compound  case  functional  remark  base-10 logarithm of the limiting high-pressure rate constant k_∞ in cm³ molecule⁻¹ s⁻¹ at 100 °C  base-10 logarithm of the limiting high-pressure rate constant k_∞ in cm³ molecule⁻¹ s⁻¹ at 200 °C  base-10 logarithm of the limiting high-pressure rate constant k_∞ in cm³ molecule⁻¹ s⁻¹ at 300 °C  base-10 logarithm of the limiting high-pressure rate constant k_∞ in cm³ molecule⁻¹ s⁻¹ at 400 °C
the gas-phase protolysis Pt(CH3)2(cod) + HCl → Pt(CH3)(cod)Cl + CH4  cod: 1,5-cyclooctadiene  transition-state theory with Eckart tunneling on r²SCAN-D4//ωB97X-D3(BJ)  the same calculation in ωB97M-V missed its lab check on rates  -17.9  -17.0  -16.4  -16.0